Simulation summary

Within r2SCAN+rVV10, a free-standing (101) film of 6 cation layers cut from tetragonal (P42/nmc) HfO2 (indexed on a 3.6 × 3.6 × 5.2 Å cell, bare, doped with 2 Lu for Hf and 1 O vacancy per 45 Å² cell, dopants in the middle layers) (remark: not checked against measurements; includes the doped film's leaving its phase; the k-mesh can miss a band edge; 4f levels left out) is found to have an electron affinity (EA) at the higher-vacuum-level face of 3.18 eV.